BiTi<sub>2</sub>Zr<sub>2</sub>As [I4mm] / r²SCAN / formation energy: -0.70 eV per atom
Pd<sub>3</sub>LaGe [I4mm] / r²SCAN / formation energy: -0.81 eV per atom
Rb<sub>2</sub>CsBr<sub>3</sub> [P-3m1] / r2SCAN+rVV10 / formation energy: -1.99 eV per atom
Zn<sub>2</sub>Pt<sub>4</sub>Rh<sub>3</sub> [C2/m] / r²SCAN / formation energy: -0.26 eV per atom
CuLa<sub>6</sub>As<sub>2</sub> [P-62m] / r2SCAN+rVV10 / formation energy: -0.80 eV per atom
Pd<sub>5</sub>CaSrAs<sub>2</sub> [P4/mmm] / r²SCAN / formation energy: -0.76 eV per atom
Ga3AlBr6 [Cmc21] / r2SCAN+rVV10 / formation energy: -0.79 eV per atom
MoV<sub>3</sub>Zr<sub>2</sub> [R-3m] / r²SCAN / formation energy: -0.04 eV per atom
SrSO4 [I41/a] / r²SCAN / formation energy: -2.39 eV per atom [lab value: SrSO4 (Pnma): formation enthalpy -1453.1 kJ/mol (298 K)]
Sc<sub>3</sub>Se<sub>2</sub>S<sub>2</sub> [C2/m] / r²SCAN / formation energy: -2.08 eV per atom
Al<sub>2</sub>Au<sub>6</sub>Cr [Fmmm] / r²SCAN / formation energy: -0.25 eV per atom
Na8Sb2Po [Immm] / r2SCAN+rVV10 / formation energy: -0.66 eV per atom